First-principles data

Q: What does DFT (r2SCAN) give for rhombohedral Sn3NO4F3 (R3, No. 146)?
A: The min. optical phonon freq. at Γ (imag. as negative) is 47.61 cm-1, the mean clamped-ion dielectric constant is 3.424 and the mean long-wavelength refractive index is 1.851.

Task: estimate the DFT (r2SCAN) result for tetragonal AlN (P4_2/mnm, No. 136) (external pressure of 6 GPa).
Answer: min. optical phonon freq. at Γ (imag. as negative) 117.2 cm-1, average κL at room temperature 271.7 W/(m·K), lattice contribution to the thermal conductivity normal to the c axis at room temperature 233.4 W/(m·K), c-axis lattice thermal conductivity at room temperature 348.1 W/(m·K) and mean κ_lat of the monoisotopic crystal at room temperature 272.0 W/(m·K)
When AlN (P63mc) at ambient pressure is measured, the thermal conductivity is 250 W/(m K) (ceramic) and the thermal conductivity is 260 W/(m K) (substrate ceramic). When AlN (hexagonal, P63mc) at ambient pressure is measured, the thermal conductivity is 285 W/(m K).

Task: estimate the PET-MAD-S 1.6 (machine-learned potential) result for trigonal NaGaS2 (P-3m1, No. 164).
Answer: min. optical phonon freq. at Γ (imag. as negative) 113.1 cm-1, average κL at room temperature 2.651 W/(m·K), lattice contribution to the thermal conductivity normal to the c axis at room temperature 2.934 W/(m·K), c-axis lattice thermal conductivity at room temperature 2.084 W/(m·K) and mean κ_lat of the monoisotopic crystal at room temperature 2.655 W/(m·K)

Q: What does DFT (r2SCAN) give for tetragonal Lu2SiO5 (I4_1/amd, No. 141)?
A: The min. optical phonon freq. at Γ (imag. as negative) is 46.17 cm-1, the average κL at room temperature is 7.034 W/(m·K), the lattice contribution to the thermal conductivity normal to the c axis at room temperature is 8.085 W/(m·K) and the mean κ_lat of the monoisotopic crystal at room temperature is 7.042 W/(m·K).
In the lab, Lu2SiO5 (monoclinic C, C2/c) shows a thermal conductivity of 5.3 W/(m K) (single crystal).